Computed values

Task: estimate the r²SCAN+rVV10 result for the (201) surface of Ca3CuAg2 [Pnma].
Answer: surface energy 0.75 J/m²

Task: estimate the r²SCAN result for the (110) surface of ZrNi4In [F-43m].
Answer: work function 4.27 eV

Q: What does r²SCAN give for triclinic BiTiNbO6 [P1]?
A: The depth of the self-trapped electron's level is 0.92 eV, the electron self-trapping energy is 0.34 eV and the depth of the level of an electron self-trapped on Nb is 0.92 eV.

Task: estimate the the study of a defect in DD-RSH-CAM (with r²SCAN+rVV10's lattice and size correction) result for C-site Ga (GaC) in orthorhombic C2S2F4 [Pbca].
Answer: defect's donor level by DD-RSH-CAM, below the conduction-band bottom 5.81 eV, defect's acceptor level by DD-RSH-CAM, above the valence-band top 2.66 eV and defect's deepest level by DD-RSH-CAM, from the nearer band edge 2.66 eV

Task: estimate the r²SCAN result for Ni2GaS3 [Pnma].
Answer: volume 17.7 Å³ per atom

Q: What does HSE06 give for Rb2AgBiCl6 [Fm-3m]?
A: The calculated band gap is 2.72 eV.

Task: estimate the r²SCAN result for orthorhombic RbPd4Se2 [Cmmm].
Answer: volume 21.4 Å³ per atom

Q: What does r²SCAN+rVV10 give for tetragonal Ag8Cu8Zn7ZrSn8Se32 [I-4]?
A: The bulk modulus is 60 GPa.

Task: estimate the RPBE result for CuGePSe [R3m].
Answer: adsorption energy of H less that of OH by RPBE -0.46 eV

Q: What does r²SCAN give for cubic Cu16H [Im-3m] (without spin polarization)?
A: The volume is 10.9 Å³ per atom.

Q: What does r²SCAN give for tetragonal Ag8Cu8Hg8Ge7VS32 [I-4] (remark: the magnetic order is undecided)?
A: The largest atomic moment is 1.00 μB, the magnetisation is 0.01 T and the lead of parallel spins over the best other order is 0.0 meV per magnetic atom.

Task: estimate the r²SCAN result for Nb2Se2S [P21/m].
Answer: net moment 0.00 μB per atom